According to LAK on r2SCAN geometries, an O atom (neighbours Ga at 1.91 Å (which has 5 O), Ga at 1.92 Å (5 O), Zn at 1.94 Å (4 O); 2.79 Å from the defect) at an O vacancy holding one H (charge +1; as H on metal; the missing O was bonded to 1 Ga and 3 Zn; nearest metals Ga at 1.8 Å, Zn at 1.9 Å, Zn at 2.9 Å, Zn at 3.1 Å and Ga at 3.3 Å) in amorphous InGaZnO4 (cooled at 3 K/ps) (remark: such values missed their lab check; a learned potential made the glass; includes a lasting rearrangement of the glass) has a ¹⁷O NMR quadrupolar coupling parameter C_Q of 4.41 MHz and an asymmetry η_Q of the quadrupole coupling tensor of 0.53.
According to rev-vdW-DF2, the band of the O-H stretch of hydrogen-bonded OH bonded to In and Si (one mode per cell) at the reacting site after the step O-H* + InMe3 → O-InMe2* + CH4 on α-cristobalite SiO2(101) with 4.9 single silanols per nm² (1.6 nm² cell) (remark: such values missed their lab check in r2SCAN+rVV10; the product may have lower forms) has a harmonic frequency ω of 3425 1/cm.
At the PBEsol on r2SCAN+rVV10 geometries level, an M-phase (P21/c) HfO2 (-111) film with 5 layers of metal ions and vacuum on both sides (ε_∥ = -1.5% (biaxial), no surface passivation) (remark: not checked against measurements) shows a surface energy γ (mean of both faces, relative to the equally strained crystal) of 1.12 J/m^2, an energy difference ΔE relative to the undeformed monoclinic (P21/c) bulk crystal of 317.9 meV per cation, an energy of the bulk counterpart under the same strain above the strain-free bulk P21/c phase of 22.5 meV per cation and a magnitude of the vacuum-level step across the film of 0.00 eV.